DFT results

Within PET-MAD-S 1.6 (machine-learned potential), Ti$_2$PtSi$_2$ [P4/mbm] is found to have a volume of 14.8 Å³ per atom.
Within DFT (PBEsol), RhPd [P3m1] is found to have a volume of 14.0 Å³ per atom.
Y5RuIr4 [P4/mmm] was studied in MACE-MPA-0 (machine-learned potential), where its volume equals 20.2 Å³ per atom.
Y2CuGa [P4/mmm] was studied in r2SCAN+SOC, where its volume equals 21.8 Å³ per atom.
Pt$_4$PdNi$_5$ [P4/mmm] was studied in DFT (PBEsol), where its volume equals 12.8 Å³ per atom.
Within SevenNet-l3i5 (machine-learned potential), CrCoB [Fmmm] is found to have a volume of 9.0 Å³ per atom.
Ta$_2$Se$_5$ [Pmmn] was studied in HSE06+D3, where its volume equals 33.3 Å³ per atom.
Within CHGNet 0.3.0 (machine-learned potential), MnCo [Pmma] is found to have a volume of 10.7 Å³ per atom.
Pb$_8$Se$_3$S$_3$ [C2/m] was studied in SevenNet-l3i5 (machine-learned potential), where its volume equals 30.2 Å³ per atom.
Ru2Co2NiAl5 [Amm2] was studied in MACE-MPA-0 (machine-learned potential), where its volume equals 12.5 Å³ per atom.
Within DFT (r2SCAN), Zr$_5$TaRu$_8$Al$_2$ [P2/m] is found to have a volume of 16.2 Å³ per atom.
Within DFT (PBEsol), SnCSi$_6$ [I2$_1$2$_1$2$_1$] is found to have a volume of 18.2 Å³ per atom.
Within DFT (r2SCAN), ZnHg3Se4 [Cm] is found to have a volume of 27.7 Å³ per atom.
Within PET-OMat-S (machine-learned potential), Pt$_{10}$PbGeP$_2$ [I4/mmm] is found to have a volume of 16.3 Å³ per atom.
Cu$_2$GeSSe$_2$ [Cmc2$_1$] was studied in DFT (r2SCAN), where its volume equals 20.4 Å³ per atom.
Within CHGNet 0.3.0 (machine-learned potential), V$_4$MoPt$_5$ [P4/mmm] is found to have a volume of 14.6 Å³ per atom.
Within hybrid DFT (HSE06), Ga$_2$Al$_2$P$_3$As [Cmm2] is found to have a volume of 21.0 Å³ per atom.
CuAgB2S4 [I-4] was studied in DFT-LDA, where its volume equals 14.4 Å³ per atom.
Within MACE-MPA-0+D3(BJ) (machine-learned potential), CaMg$_3$O$_{12}$ [C2] is found to have a volume of 10.4 Å³ per atom.
PbGe3Se4 [Pm] was studied in r2SCAN+rVV10, where its volume equals 25.9 Å³ per atom.
Sn$_2$Te$_3$ [R-3m] was studied in r2SCAN+rVV10+SOC, where its volume equals 31.9 Å³ per atom.
Within hybrid DFT (HSE06), Cs$_2$AuBr$_7$ [I4/mmm] is found to have a volume of 39.6 Å³ per atom.
HfH$_2$Se$_2$ [C2/m] was studied in hybrid DFT (HSE06), where its volume equals 25.3 Å³ per atom.
Within MACE-MPA-0 (machine-learned potential), Mg$_2$CdSe$_3$ [C2/m] is found to have a volume of 21.9 Å³ per atom.